When the surface reaction N2O_ads → N2_ads + O_ads on Mo(110) with 4.5 × 10¹⁴ cm⁻² of preadsorbed N(CH3)2 (surface cell area 1.12 nm²) is calculated with harmonic transition-state theory on optB88-vdW//rev-vdW-DF2 (remark: the same calculation in rev-vdW-DF2 missed its lab check on clean surfaces' barriers; the barrier may be far too high, as the path may not begin at the reactant's lowest pose; the barrier may be far too high, as the top wasn't joined to the reactant; no saddle, as the path falls straight to the products), the log10 of the site-normalized backward rate constant in s⁻¹ at unit coverages, 300 °C is -20.2.
When OH on Se's site in free-standing monolayer GeSe (puckered) is calculated with dielectric-dependent range-separated hybrid r²SCAN (remark: one charge is never the lowest in HSE06 (negative U); such values missed their lab check), the trap level E_t − E_v (+1/0) is 1.17 eV, the trap depth E_c − E_t (+1/0) is 1.49 eV, the ε(+1/0) − E_vac is -4.35 eV, the trap level E_t − E_v (0/-1) is 1.17 eV, the trap depth E_c − E_t (0/-1) is 1.48 eV and the ε(0/-1) − E_vac is -4.34 eV.